Simulation summary

| Formula | Symmetry | Case | Functional | Energy of a vacancy of O in a face [eV] |
|---|---|---|---|---|
| CaFe2(PO4)2(OH) | Pbam | - | r2SCAN+U | 4.47 |
| CoSc9Ga2Ta3Nb9O48 | P1 | element: O | r2SCAN meta-GGA | 3.94 |
| Ca7CuW8O32 | P-4 | element: O | r2SCAN+U+rVV10 | 4.06 |
| BaV(PO4)2 | C2/m | element: O | r2SCAN+U | 4.22 |
| Tl4Ca8FeTiNb10O39 | P1 | element: O, u: Fe 0 Ti 0 | r2SCAN+U with 0 eV on Fe and 0 eV on Ti | 3.30 |
| CsBiWO6 | Pnma | element: O, face: (0 1 1) | r2SCAN meta-GGA | -0.15 |
| SrFeO4 | I41/amd | element: O | r2SCAN meta-GGA | 1.14 |
| K2V(PO4)2 | P-3 | element: O | r2SCAN+U | 4.74 |
| Ba12CoMo11O48 | C2 | element: O, face: (0 1 0) | r2SCAN+U | -0.56 |
| Na13Nb4O17 | P-1 | element: O | r2SCAN meta-GGA | -0.48 |
| NiFe2Si2O8 | P21/c | element: O, u: Fe 4 | r2SCAN+U with 4 eV on Fe | 2.48 |
| BiMnO(PO4) | P21/c | - | r2SCAN+U | 3.84 |
| SrTe2O7 | P212121 | element: O | r2SCAN meta-GGA | -0.21 |
| Li2Fe2Mo3O12 | Pbcn | - | r2SCAN+U | 4.41 |
| Ba8Bi4Sc3GaO24 | Pm-3m | element: O | r2SCAN meta-GGA | 0.71 |
| KMo2(PO4)3 | C2 | element: O | r2SCAN+U | 3.64 |